HISS + one-dimensional multiphonon theory with HSE06 coupling gives N at the C position adjacent to O at the C position in 4H-carborundum (one C(h) and one C(k) site, total magnetic moment 1 μB in charge state 0 and 0 μB in charge state -1, metastable configuration for charge -1) (remark: one charge is never the lowest (negative U); such values missed their lab check badly, and real capture can be far faster) a direct multiphonon capture cross-section at 300 K (electron capture at charge 0) of 1.2e-15 cm².
harmonic transition-state theory on r2SCAN+rVV10//rev-vdW-DF2 predicts that the reaction HfH(NH2)CpCl* → HfH(NH2)(Cp)* + Cl* on Hf/N-terminated HfN(100) (remark: the same calculation in rev-vdW-DF2 missed its lab check on barriers) has a log10 of the forward rate constant in s⁻¹ (200 °C) of 8.9, a log10 of the forward rate constant in s⁻¹ (300 °C) of 9.6, a log10 of the forward rate constant in s⁻¹ (400 °C) of 10.1 and a log10 of the backward rate constant in s⁻¹ (300 °C, per site at unit coverages) of 10.4.
RPBE//r2SCAN+rVV10 predicts that the etch step *HfBr3 + HBr(g) → *HfBr3-Br + H (on 1 O), where Br is shared with Hf and Hf (HBr splitting its H-Br bond; once the site has reacted with 3 HBr) on bare amorphous HfO₂ surface (lateral cell area of 1.19 nm²) (remark: not checked against measurements; a higher saddle may lie on the way; a lower path may exist; a surface atom is also pulled from its site; one patch of a glass that a learned potential made; the saddle covers only a later part of the step; the saddle may be that of another motion) has an activation barrier (from the start of the path) of 0.00 eV, a transition-state energy (relative to the separated reactants) of -0.97 eV and an overall barrier (largest rise from any state to a later one) of 0.12 eV.
r2SCAN gives an In atom (bonded to 5 O at 2.08 to 2.18 Å) in amorphous InZnO_x (In/Zn = 2/1) (pristine structure from quench run 6) (remark: such values missed their lab check, which had only other elements; a learned potential made the glass) a quadrupole coupling C_Q of ¹¹⁵In of -136 MHz and a field-gradient asymmetry η of 0.84.
LDA on r2SCAN+rVV10 geometries predicts that (0001)-oriented wurtzite Al₀.₆₇Sc₀.₃₃N between shorted (110)-oriented molybdenum electrodes (8 cation planes thick, ordered alloy with zigzag chains of the rarer cation, bcc Mo strained to fit the film, abrupt single-domain model, with Al in place of the metal of the electrode's first plane at its top interface, polarized away from the top interface) (remark: not checked against measurements; an electrode reconstructed) has a shift of the top interface's electron barrier from the unmodified interface's of -0.32 eV.
r2SCAN predicts that Na at the Ca position adjacent to interstitial F in calcium difluoride (CaF₂) in Fm3̄m (lowest-energy configuration for each charge state) (remark: the supercell may bias an open shell's anisotropy; not checked against measurements) has a lowest principal value of the elastic dipole (positive if it expands the crystal) (charge +1, Fermi level at the valence band top) of 4.9 eV, a middle principal value of the elastic dipole (positive if it expands the crystal) (charge +1, Fermi level at the valence band top) of 9.2 eV and a highest principal value of the elastic dipole (positive if it expands the crystal) (charge +1, Fermi level at the valence band top) of 9.7 eV.
LC-ωPBE-D3(BJ)/SMD//B3LYP-D4 gives the Ga(OH)₂(H₂O)-PH₂ + Cl₂ reaction in water (Ga–P bond oxidation, cluster model of GaP) (with 3 extra water molecules treated explicitly, 1 mol L⁻¹ etchant, oxidation via a multistep mechanism) (remark: this method missed its lab check; includes the metal's uptake of water; the metal may hold too few waters) a Gibbs energy of the intermediate relative to the separated reactants (with the bond whole and no new group other than water on the metal after the oxidant has split, 25 °C) of -232.3 kJ/mol.
PBEsol ΔSCF on r2SCAN geometries predicts that In at a substitutional site adjacent to Si at a substitutional site in germanium-I (at the measured lattice, charge -1, atom: In with 1 Si at 2.52 Å and 3 Ge at 2.56 Å, part of the defect) (remark: such values missed their lab check, which had only other elements; one k-point can split like atoms by about 0.3 eV) has a core-level In 3d binding-energy shift (relative to In on Ge's site at charge -1) of -0.01 eV.